PET-OMat-S (machine-learned potential) run on As2 Ni3 Sb2(010) surface (No. 14), 9.5 Å thick finished: surface energy = 0.73 J/m2
PBEsol run on Li2BF5 (Fddd), Zn substituting for B, 1 in 4 (remark: doubtful: it relaxed to a cell whose proportions differ from the given one's by over 8%) finished: net spin moment of the cell = 0.885 μB, largest spin moment on one atom = 0.152 μB
r²SCAN+SOC run on C2 Nb1 Ta1 Ti2 (No. 156), neutral C monovacancy (next to 3 Nb and 3 Ta), supercell size: 48 atoms finished: density of states within about 0.4 eV of the Fermi level = 0.686 states/eV per atom
HSE06 run on Cu3 La3 Sb4 (No. 220) finished: calculated widest gap near the Fermi level = 0.543 eV, calculated gap between filled and empty levels = 0.543 eV
LDA run on Sb4 Se3 Te3 (No. 71) (remark: doubtful: it includes the strain energy of another functional's geometry) finished: energy of formation = -0.03 eV/atom
AM05 run on Ag2 Al6 Co6 Cu1 Ir1 (No. 107) (remark: doubtful: it includes the strain energy of another functional's geometry) finished: energy of formation = -0.06 eV/atom
HSE06 run on Ge1 Pb1 Se4 Sr1 (No. 40) (remark: doubtful: it includes the strain energy of another functional's geometry) finished: energy of mixing from Sr2GeSe4 and Pb2GeSe4 in the Ama2 structure = -14.59 meV/atom
r2SCAN run on Ni2 P1 Si1 Y1 (No. 107), neutral antisite Si on the Ni sublattice, 25-atom cell, μi = μi(pure element) finished: defect formation energy = 2.16 eV
PBEsol run on A15 Mo3Pt (Pm-3n), Ga substituting for Pt, 1 in 8 finished: density of states within about 0.4 eV of the Fermi level = 0.924 states/eV per atom
HSE06 run on Sc3CoIn (P63/mmc) finished: density of states within about 0.4 eV of the Fermi level = 0.588 states/eV per atom
r²SCAN+rVV10 run on Co1 Ge4 Pt2(010) surface (No. 12), 8.3 Å thick finished: surface energy = 1.61 J/m2
LDA run on half-Heusler VCoGe, neutral antisite Ge on the vanadium sublattice, supercell size: 24 atoms finished: net spin moment of the cell = 0.905 μB, largest spin moment on one atom = 0.067 μB
PET-OMat-S (machine-learned potential) run on L12 FePd3(311) surface (No. 221), 5.8 Å thick finished: surface energy = 1.67 J/m2
PET-OMAD-S (machine-learned potential) run on LaRuIn (P-62m) finished: energy of formation = -0.33 eV/atom
PET-OMAD-S (machine-learned potential) run on Mo2 Nb1 S10 Ti2 (No. 8), neutral S monovacancy (site 4 of 10), 30-atom cell, μi = μi(pure element) (remark: doubtful: it includes the strain energy of another functional's geometry) finished: defect formation energy = 2.48 eV
HSEsol run on Cr1 Fe3 Sb4(10-10) surface (No. 164), 3.4 Å thick finished: density of states within about 0.2 eV of the Fermi level = 0.221 states/eV per atom, spin polarisation near the Fermi level = -14.73 %, largest spin moment on one atom = 3.995 μB
HSE06 run on Au1 Cu1 Rb2 Te2(010) surface (No. 12), 8.1 Å thick finished: surface energy = 0.27 J/m2
r²SCAN+D4 run on K2 O5 S2 (No. 11), neutral S monovacancy (next to 2 O), 36-atom cell, μi = μi(pure element) (remark: doubtful: it includes the strain energy of another functional's geometry) finished: defect formation energy = 3.46 eV
LDA run on Ba2AuP, (110) film, about 8 Å thick (on the ordered crystal's own axes) finished: electron affinity = 3.04 eV
optB88-vdW run on Ba3 Fe1 O9 Ta2 (No. 164) finished: density of states within about 0.4 eV of the Fermi level = 0.219 states/eV per atom, spin polarisation near the Fermi level = -100 %, largest spin moment on one atom = 3.610 μB
rev-vdW-DF2 run on C-type yttrium oxide, Ta substitutional on Y (site 1 of 2), 1 out of 16 (remark: doubtful) finished: net spin moment of the cell = 1.919 μB
vdW-DF2 run on Ir1 V5(100) surface (No. 65), 8.5 Å thick (remark: doubtful: it includes the strain energy of another functional's geometry) finished: surface energy = 2.21 J/m2
r2SCAN run on Hf4C2SbAs (P-6m2), Nb substituting for Hf (site 1 of 2), 1 in 16 finished: lattice constant a = 3.411 Å, mean distance from the doped site to its 3 nearest neighbours = 2.296 Å, change in volume per atom = -0.529 %
HSE06 run on As1 S1 Th1(100) surface (No. 129), 6.0 Å thick finished: work function = 3.42 eV